- La2NiSb [Pnma]: HSE12s calculated band gap 0.00 eV
- Ti₂GaN, (112̄0)-oriented film, about 9 Å thick (on the ordered crystal's own axes), with Hf for the outermost Ti: HSE calculated band gap 0.00 eV
- Au₃Ag₄ [Immm], (010)-oriented surface, 6.1 Å film: r²SCAN calculated band gap 0.00 eV
- SrInAlTe₄, (100)-oriented film, about 12 Å thick (on the ordered crystal's own axes), with Se for the outermost Te: GGA-PBEsol calculated band gap 1.18 eV
- Sn₃S₄Se₂ [R3], 2D form, 2 layers: HISS calculated band gap 2.14 eV
- CsRbC₂O₂ [Cmcm]: RS-DDH calculated band gap 4.78 eV
- Ca₄PtAu [C2/c], (001)-oriented surface, 8.2 Å film: r²SCAN calculated band gap 0.00 eV
- Ti₂RuNi₂Al₅ [P4/mmm]: HISS calculated band gap 0.00 eV
- Nb₂CSSe [P3m1], 2D form, 3 layers: HSE06+D3(BJ) calculated band gap 0.00 eV
- Cs₃Rb₃Bi₂ [P3m1], (112̄0)-oriented surface, 6.4 Å film: HSE calculated band gap 0.33 eV
- Sn2HgSeTe2 [C2]: HSE03 calculated band gap 0.00 eV
- BiGaO₃ [Pnma], (100)-oriented surface, 8.4 Å film: N12-SX calculated band gap 3.67 eV